Calculated properties

We ran r2SCAN ΔSCF on r2SCAN+rVV10 geometries on a surface Cu atom (bonded to 8 Cu, and to C and Co of the adsorbate; level with the adsorbate-free surface's top heavy atom) beside the adsorbed product of the step CoCp(CO)2 → Co(C5H5)(CO)* + CO* on bare Cu(100) (coverage 0.99 per nm²) (remark: its lab check passed, but had no case like this; the product may have lower forms) and found that its Cu 2p3/2 BE (vs. EF, one-point calibration to experiment) is 932.91 eV, its ΔEB(Cu 2p3/2) relative to the substrate line is 0.10 eV, its ΔBE_initial(Cu 2p3/2) vs. substrate peak is 0.07 eV and its Cu 2p3/2 XPS shift due to final-state effects, measured from the substrate's own peak is 0.03 eV.